First-principles data

When the elementary step CH2NH2* + * → CHNH2* + H* on Mo(110) is calculated with harmonic transition-state theory on optB88-vdW//rev-vdW-DF2 (remark: the same calculation in rev-vdW-DF2 missed its lab check on barriers), the 200 °C forward rate constant, log10(k/s⁻¹) is 7.5, the 300 °C forward rate constant, log10(k/s⁻¹) is 8.5, the 400 °C forward rate constant, log10(k/s⁻¹) is 9.1 and the log10 of the reverse reaction rate per site in s⁻¹ at unit coverages and 300 °C is 5.1.

When the reaction Ru(dmbd)(CO)3* → Ru(dmbd)(CO)2* + CO* on Ru(0001) precovered with 10.1 H per nm² (1.59 nm² cell, dmbd: 2,3-dimethylbutadiene) is calculated with harmonic transition-state theory on RPBE//rev-vdW-DF2 (remark: the search may have missed a lower arrangement of the layer; may be too fast, as any rise to the separated fragments isn't counted), the 200 °C forward rate constant, log10(k/s⁻¹) is 13.0, the 300 °C forward rate constant, log10(k/s⁻¹) is 13.1, the 400 °C forward rate constant, log10(k/s⁻¹) is 13.1 and the log10 of the reactive sticking probability at 300 °C, assuming no blocking by the layer is -4.8.